Computed values

1. TiZn2ON2 in P63mc, neutral nitrogen vacancy (V_N): r²SCAN ΔM_tot per vacancy 1 μB
2. AlHf3N2 in P63/mmc, neutral Al vacancy: r²SCAN ΔM_tot per vacancy 0.00 μB